SnAt2, sheet, two layers, parallel, At over Sn by rVV10 → bilayer binding energy 0.279 J m-2
In2SeS, two-dimensional crystal, bilayer, parallel stacking, S above a hollow site by PET-OMAD-S+D3(BJ) (machine-learned potential) → bilayer binding energy 0.464 J m-2
GaAlSeS, two-dimensional crystal, two monolayers in the same orientation, selenium above selenium by LDA → bilayer binding energy 0.145 J m-2
Ga2TeSe, two-dimensional crystal, bilayer, 180° twist, Se on top of Ga by PBEsol+D3(BJ) → bilayer binding energy 0.480 J m-2
lead bismuth sulfide Pb2Bi2S5, two-dimensional crystal, parallel-stacked bilayer, S on top of Bi by rev-vdW-DF2 → bilayer binding energy 0.263 J m-2
HfSSe, two-dimensional crystal, bilayer, 180° twist, Se on top of S by rev-vdW-DF2 → bilayer binding energy 0.196 J m-2